Simulation summary

vacuum-separated HfO₂ (101) slab containing 8 cation planes and constructed from the non-centrosymmetric orthorhombic structure (space group Pca2_1), polar axis along c, 3 H₂O adsorbed on each surface and 1 H⁺ transferred from the positive to the negative surface per 36 Å² cell by r²SCAN+rVV10 (remark: not checked against measurements; the bare film is only metastable; some molecules are loosely bound and turn easily; sensitive to the arrangement of H) -> change in ionisation energy from the bare film (from the bulk band edge, mean of both faces) -0.41 eV
vacuum-separated Hf₀.₅Zr₀.₅O₂ (010) slab containing 2 cation planes and constructed from the non-centrosymmetric orthorhombic structure (space group Pca2_1), polarization along c, alternating Hf and Zr planes, 2 O per 27 Å² cell on each surface replaced by 2 F each by HSE06 on r²SCAN+rVV10 geometries (remark: not checked against measurements; the bare film is only metastable; it may have no barrier to the lower form; only metastable) -> change in ionisation energy from the bare film (from the bulk band edge, mean of both faces) 2.84 eV